Calculated properties

1. VMo<sub>3</sub>S<sub>2</sub>Se<sub>6</sub> [P3m1]: r2SCAN+D3(BJ) mean atomic volume 19.7 Å^3/atom
2. MgZn<sub>4</sub>Se<sub>2</sub>Te<sub>3</sub> [I-4m2]: HSE06 ΔH<sub>f</sub> -0.81 eV atom⁻¹
3. Ag<sub>3</sub>Al<sub>5</sub> [P-6m2]: PET-OMat-S (machine-learned potential) mean atomic volume 16.8 Å^3/atom
4. AlFeB2O6 [R-3]: r2SCAN+rVV10 (remark: not the ground state; doubtful) directionally averaged hole effective mass (harmonic mean) 2.435 m_0
5. Ta<sub>5</sub>Mo [P4/mmm]: r²SCAN density of states N(E) averaged over approximately E<sub>F</sub> ± 0.4 eV 1.093 states/eV per atom, highest phonon frequency at q = 0 for the cell used in the calculation 219.0 cm-1
6. Mg5ZnTe6 [P-31m], +1% uniaxial strain along [0001]: HISS+SOC theoretical E<sub>gap</sub> 0.56 eV
7. Ga<sub>2</sub>N [I4<sub>1</sub>/amd]: HSE06 mean atomic volume 12.9 Å^3/atom
8. CaYSe<sub>2</sub> [P4/mmm]: SG4 ΔH<sub>f</sub> -1.90 eV atom⁻¹